- TiZrHfSiS8 (space group I-4): GGA-PBEsol orientationally averaged effective hole mass (harmonic average) 0.619 m_e
- eta-Sn4Au (space group Ccce), started as Ccce: LAK (remark: doubtful: it includes the strain energy of another functional's geometry) ΔH_f 0.22 eV/atom; vs measured: Sn4Au (phase not stated): formation enthalpy -9.25 kcal/mol (298.15 K)
- TiNiO3 (space group R-3), R-3 order with 62% unlike pairs: HSE (remark: not the ground state) calculated band gap 3.00 eV
- InAsS4 (space group I-4): DFT-LDA ΔH_f -0.28 eV/atom
- PuSi2 (space group I41/amd): GGA-PBEsol (remark: not the ground state) magnetic moment 1.79 μB per atom
- PdS6Br2 (space group P-1), +0.5% uniaxial strain along [001]: rev-vdW-DF2 orientationally averaged effective hole mass (harmonic average) 1.245 m_e, strain energy per atom 0.022 meV atom⁻¹, axial stress under uniaxial loading (tensile positive) 0.079 GPa
- TiPtMo (space group Cmmm): r²SCAN mean atomic volume 15.5 Å³/atom
- Pb4S2SeTe (space group I-42m): r²SCAN orientationally averaged effective hole mass (harmonic average) 0.559 m_e